Crystal  Symmetry  Case  Method  Remark  Result
V-Pt-Ni compound V6PtNi  Pm-3, No. 200  -  r2SCAN+SOC  -  density of states within about 0.4 eV of the Fermi level 1.176 states/eV per atom
AlB2-type MgB2  P6/mmm  -  LAK  -  density of states within about 0.4 eV of the Fermi level 0.194 states/eV per atom
La-Ni-Cu compound LaNi3Cu2  P6/mmm, No. 191  neutral Cu monovacancy (V_Cu), 36-atom simulation cell  DFT (PBEsol)  -  density of states within about 0.4 eV of the Fermi level 0.699 states/eV per atom
Sr-Ga-Al compound Sr3Ga3Al2  P21/m, No. 11  neutral Sr monovacancy (V_Sr) (15-fold site), 32-atom simulation cell  DFT-LDA  -  density of states within about 0.4 eV of the Fermi level 0.441 states/eV per atom
MoFeIr6  P4/mmm  Nb substituting for Mo, 1 in 4  DFT (PBEsol)  not the ground state  density of states within about 0.4 eV of the Fermi level 0.843 states/eV per atom; spin polarisation near the Fermi level 3.11 %; net spin moment of the cell 13.26 μB; largest spin moment on one atom 2.808 μB
Sr-Au-In compound SrAu2In  P63/mmc, No. 194  -  DFT-LDA  -  density of states within about 0.4 eV of the Fermi level 0.453 states/eV per atom
Mg14InBi  P-6m2  -  optB88-vdW  -  density of states within about 0.4 eV of the Fermi level 0.429 states/eV per atom
zirconium titanium platinum silicide ZrTi3Pt4Si4  Pm, No. 6  neutral Ti monovacancy (V_Ti) (site 2 of 3), 24-atom simulation cell  r2SCAN meta-GGA  -  density of states within about 0.4 eV of the Fermi level 0.502 states/eV per atom